| formula | case | method | remark | result |
|---|---|---|---|---|
| C dangling bond back-bonded to three Si atoms near the interface of SiO2 on the polar (0001) and (000-1) faces of 4H-SiC | 0.8 Å into the 4H-SiC from interface 2, the C face, (000-1), of 4H-SiC against SiO2, total charge 0, reaction: C-H + HCl → C-Cl + H2 | HISS | one path at one site in one model; the reactants have a lower arrangement; not checked against measurements | energy of the initial state relative to the neutral passivated site alone and HCl in the gas 0.58 eV |
| As dangling bond backed by one As atom, one Ga atom and one In atom near the Al2O3 interface with the As-terminated (001) face of In0.5Ga0.5As | 1.4 Å into the In0.5Ga0.5As from interface 2, the lower As-terminated (001) face of In0.5Ga0.5As against Al2O3, total charge 0, reaction: among the atoms of As-H + HCl, a step that breaks As-H, As-H and Ga-As and forms As-As and H-H | HISS | one path at one site in one model; not checked against measurements | energy of the initial state relative to the neutral passivated site alone and HCl in the gas -0.70 eV; energy of the final state relative to the neutral passivated site alone and HCl in the gas 0.56 eV |